Calculated properties

* amorphous InGaZnO4 with a low mass density of 5.53 g cm⁻³, O atom (of a hydroxyl; neighbours In at 2.19 Å (which has 6 O), In at 2.20 Å (6 O); H at 0.965 Å; 0.97 Å from the defect) at interstitial H (charge +1; as a hydroxyl; nearest metals In at 2.7 Å, In at 2.7 Å, Ga at 2.9 Å, In at 3.6 Å and Ga at 4.0 Å), 1 eV broadening, energies calibrated against the measured ZnO peak: r2SCAN with a full core hole (remark: not checked against measurements; a learned potential made the glass) O K-edge XANES peak height (absolute cross section, peak 1 of 3) 1.43 Mb, X-ray absorption cross-section σ at the 2nd of 3 O K-edge peaks 0.65 Mb, σ_abs at the 3rd of 3 O K-edge peaks 0.70 Mb